Calculated properties

- aluminium, vacancy-assisted diffusion of substitutional magnesium on aluminum sites, path: the lowest for long-range travel: r2SCAN (remark: a rival form or path lies close; the same calculation in PBEsol missed its lab check) pressure derivative of the migration barrier, dE_m/dP 3.7 Å^3, lowest slope of migration energy vs. tensile biaxial strain in the (111) plane among hop orientations -32 meV/%, strain derivative of the migration barrier for biaxial strain in the (111) plane (tensile positive), maximum over orientations -18 meV/%, minimum strain derivative of the migration barrier over orientations, uniaxial stress along [100] (tensile strain positive) -60 meV/%, maximum strain derivative of the migration barrier over orientations, uniaxial stress along [100] (tensile strain positive) 21 meV/%
- gaseous HfCl3(Me-amd)⁻, doublet, anion of: trichloro(N,N'-dimethylacetamidinato)hafnium: ωB97X-D3(BJ) min. Hf-Cl distance (centre to ligand) 2.405 Å, center-to-ligand d_max(Hf–Cl) 2.455 Å, Hf–N interatomic distance (central atom to ligand) 2.077 Å, minimum bond angle θ(Cl–Hf–Cl) 95 deg, maximum Cl-Hf-Cl angle 107 deg, minimum Cl-Hf-N angle 90 deg
- hydroxylated α-cristobalite SiO2(101) (single silanols, 4.9 OH/nm²), Hf atom (in C6H19BHfN3O2; bonded to 3 N and O, and to O of the surface) of the adsorbed product of the step B-O-H* + Hf(NMe2)4 → B-O-Hf(NMe2)3* + HNMe2 (earlier: BCl3 binds at O-H and loses Cl as HCl, then H2O replaces the grafted group's Cl with OH, releasing HCl (twice)), surface coverage 0.61 nm⁻²: PBEsol ΔSCF on r²SCAN+rVV10 geometries (remark: its lab check passed, but had no case like this; its calibration, in a metal, may not carry over; the product may have lower forms; less sure for a transition metal in a compound) Hf 4f7/2 core-electron binding energy (CEBE) from the adsorbate-free substrate's vacuum level on a scale anchored to one measured line 20.54 eV
- NiSi(010) (bare, space group Pnma, shortest axis b), reaction aniline → NHPh* + H* (by N-H scission), 1.13 nm² supercell: r²SCAN+rVV10 (remark: the slab has a lower form) dTS(N–H) of the bond cleaved in the reaction 1.65 Å, lower limit of the transition-state imaginary frequency 572 1/cm, ZPE correction to the transition-state energy, relative to the separated reactants -0.21 eV
- H interstitial in 3:2:1 (In:Ga:Zn) amorphous In-Ga-Zn oxide, S3 (174-atom structural model): DD-PBE0 + transition-state theory with r²SCAN prefactors (remark: a learned potential made the glass; the activation energy is too high, to judge by measurements) log10(D [cm²/s]) (q = +1, T = 100 °C) -20.2, log10(D [cm²/s]) (q = +1, T = 200 °C) -16.0, log10(D [cm²/s]) (q = +1, T = 300 °C) -13.2, log10(D [cm²/s]) (q = +1, T = 400 °C) -11.2
- Li2AuBi in F-43m, no. 216, cell and coordinates from the r²SCAN meta-GGA: LAK + Boltzmann transport with a constant relaxation time (remark: the same calculation in r2SCAN missed its lab check on Hall coefficients for a constant mean free path; the lattice has imaginary phonons at 295 K in one or more functionals) low-field ordinary Hall constant at 295 K (positive if hole-like) -9.78 ×10⁻¹⁰ m³/C
- AlMeCl2 adsorbed on amorphous HfO2 with 6.7 OH per nm², coverage 0.84 per nm², intact: rev-vdW-DF2//r²SCAN+rVV10 (remark: not checked against measurements; partly dissociated, with a bond stretched by over 18%; one small patch, and a learned potential made the glass; counts from the monomer, though the vapour can be largely dimers) E_slab+ads − E_slab − E_ads,free -2.32 eV
- wurtzite Al0.67Sc0.33N(0001) capacitor with short-circuited Mo(110) electrodes, 10 cation planes thick, ordered alloy with zigzag chains of the rarer cation, bcc Mo strained to fit the film, abrupt single-domain model, at the interface that the polarization points away from: r²SCAN+rVV10 (remark: not checked against measurements) areal density of Sc(film)–Mo(electrode) contacts 15.7 per nm², minimum d(Sc–Mo) across the interface (film Sc, electrode Mo) 2.74 Å, average Sc(film)–Mo(electrode) contact distance 3.28 Å
- gaseous WO2Et2, name: diethyldioxotungsten: B2GP-PLYP-D3(BJ)//ωB97X-D3(BJ) (remark: not checked against measurements) adiabatic IP (cation undergoes rearrangement) 9.34 eV, vertical electron affinity 0.40 eV, EA (adiabatic) 1.06 eV, VDE (anion) 1.68 eV
- Ge (Fd-3m) with N on 3.12% of the Ge sites (1.4×10²¹ cm⁻³), periodic array of neutral dopants, at the undoped r2SCAN lattice, no spin-orbit coupling, conduction band edge taken at L: LAK on r²SCAN geometries (remark: not checked against measurements) theoretical band gap Eg of the undoped host 0.754 eV
- copper in Fm-3m, no. 225, freestanding 3.1 nm thick membrane with (111) surface orientation, made, 15 atomic layers thick, top surface covered by an ordered fluorine overlayer at 9 atoms nm⁻², T = 300 K, current ∥ [1-21]: RPBE on rescaled r²SCAN geometries (remark: not checked against measurements) ballistic conductance per unit width at E − EF = -0.2 eV 38.3 G₀/nm, ballistic conductance per unit width at E − EF = -0.1 eV 39.0 G₀/nm, ballistic conductance per unit width at E − EF = +0.1 eV 38.0 G₀/nm, ballistic conductance per unit width at E − EF = +0.2 eV 38.7 G₀/nm
- an isolated pair of neutral Ir and Tl atoms, lowest electronic state found, spin-unrestricted: scalar-relativistic CCSD(T) (remark: less sure, as one determinant describes the pair poorly; unlike r2SCAN's) net number of unpaired spins at a separation of 1.8 Å 0.00